We ran r²SCAN+rVV10 with HSE06 band edges on Mo at an interstitial site in rock-salt lead monosulfide (Δμi = 0 for all elements, relative to the elemental phases) (remark: a lower state may be missing; not checked against measurements) and found that its midgap formation energy is 2.67 eV and its thermodynamically stable charge state at EF = E_VBM + Eg/2 is 4 e. We ran rev-vdW-DF2 with HSE06 band edges on an Ir substitutional on Ce in fluorite ceric oxide (Δμi = 0 for all elements, relative to the elemental phases) (remark: not checked against measurements) and found that its midgap formation energy is 10.46 eV and its thermodynamically stable charge state at EF = E_VBM + Eg/2 is 1 e. We ran HSE06 hybrid DFT on a Sr substitutional on Mo in 2H-molybdenum(IV) selenide (Δμi = 0 for all elements, relative to the elemental phases) (remark: not converged with the cell's size; a hybrid suits this metal reservoir poorly; not checked against measurements) and found that its midgap formation energy is 2.94 eV, its thermodynamically stable charge state at EF = E_VBM + Eg/2 is -1 e and its ΔEf(q = -1) with the Fermi energy at the VBM is 3.64 eV. We ran rev-vdW-DF2 with HSE06 band edges on an Ir substitutional on Mg in tetragonal magnesium zinc selenide MgZnSe₂ (P4̄m2, tetragonal) (ordered structure, atoms exchanged with the bulk elements) (remark: not checked against measurements) and found that its midgap formation energy is 4.99 eV and its thermodynamically stable charge state at EF = E_VBM + Eg/2 is 0.00 e. We ran HSE06 hybrid DFT on a Ge substitutional on Al in luzonite Ga₃AlAs₄ (ordered structure, atoms exchanged with the bulk elements) (remark: not checked against measurements) and found that its midgap formation energy is 1.41 eV, its thermodynamically stable charge state at EF = E_VBM + Eg/2 is 1 e and its ΔEf(q = +1) with the Fermi energy at the VBM is 0.57 eV. When Au at an interstitial site in cubic zinc monoselenide (Δμi = 0 for all elements, relative to the elemental phases) is calculated with HSE06 hybrid DFT (remark: a lower state may be missing; not checked against measurements), the midgap formation energy is 2.15 eV, the thermodynamically stable charge state at EF = E_VBM + Eg/2 is 1 e and the ΔEf(q = +1) with the Fermi energy at the VBM is 0.94 eV. We ran rev-vdW-DF2 with HSE06 band edges on a W substitutional on Al in cubic gallium aluminum arsenide Ga₇AlAs₈ (F4̄3m, cubic) (ordered structure, atoms exchanged with the bulk elements) (remark: not checked against measurements) and found that its midgap formation energy is 3.87 eV and its thermodynamically stable charge state at EF = E_VBM + Eg/2 is 1 e. When a H substitutional on As in cubic Al₄Sb₃As (P4̄3m, cubic) (ordered structure, atoms exchanged with the bulk elements) is calculated with r²SCAN+rVV10 with HSE06 band edges (remark: not checked against measurements), the midgap formation energy is 3.79 eV and the thermodynamically stable charge state at EF = E_VBM + Eg/2 is 0.00 e.